Simulation summary

brookite TiO2 in Pbca
functional: r2SCAN meta-GGA
energy above hull: 0.0 meV/atom
cohesive energy: 6.78 eV/atom
density: 4.12 g/cm³
experiment: density 4 g/cm³ (brookite, arkansite variety, rounded value); TiO2 (rutile, P42/mnm): cohesive energy 6.6 eV per atom

BaSnS3 in Pnma, potassium on the barium site (KBa), in the growth that favours it most
functional: r2SCAN+rVV10 with HSE06 band edges
remark: further charges may be stable
formation energy with Fermi level at valence band top (charge +2): 0.76 eV
formation energy with Fermi level at valence band top (charge +1): 0.68 eV
formation energy with Fermi level at valence band top (charge -1): 1.23 eV

m-HfO2, nitrogen–sulfur complex (NO–SO)
functional: r2SCAN meta-GGA
remark: N_O–S_O(+5) may not be converged; the host may rearrange around N_O–S_O(+3); a level of N_O–S_O may be missing
transition level above valence band (+5/+3): 0.69 eV

antiperovskite Ti3InN, dilute limit of Te doping
functional: r2SCAN meta-GGA
remark: it replaces In
heat of solution at saturation: 2.15 eV
change of volume: 0.0 Å³ per solute atom

Li8N2Se in I41md, fluorine on the selenium site (FSe), in the growth that favours it most
functional: r2SCAN with HSE06 band edges
formation energy with Fermi level in mid gap: 1.04 eV

Mg2CdZnSe4 in I-42m, cadmium on the zinc site (CdZn), in the growth that favours it most
functional: r2SCAN+rVV10 with HSE06 band edges
formation energy with Fermi level at valence band top (charge +2): 0.72 eV
formation energy with Fermi level at valence band top (charge 0): 0.02 eV

Si, migration of the arsenic interstitial, q=+1
functional: HSE06 hybrid DFT
remark: In r2SCAN a form with the displaced host atom further from the guest, or the host further rearranged, lies up to 0.1 eV below the lowest compact form
migration barrier (in all three dimensions): 0.11 eV

Gd2Mo2C3 in C2/m, (001) facet, terminated by Mo over C
functional: r2SCAN meta-GGA
tensile surface stress averaged over directions: 1.2 N/m